First-principles data

At the DFT (LDA) level, a freestanding sheet of ZrSnSe4 [#44] (1 layer) shows a cleavage energy of 0.25 J m-2. According to rev-vdW-DF2, a freestanding sheet of GaSeF [#58] (2 layers) has a cleavage energy of 0.34 J m-2. According to r2SCAN+rVV10, a sheet of CoC4N2H4Cl2 [Cmmm] (3 layers) (remark: doubtful: the cells may be in different spin or electronic states, so their differences needn't come from the stated change) has a cleavage energy of 0.24 J m-2. According to rVV10, a sheet of PtSe4 [P21/c] (2 layers) has a cleavage energy of 0.48 J m-2.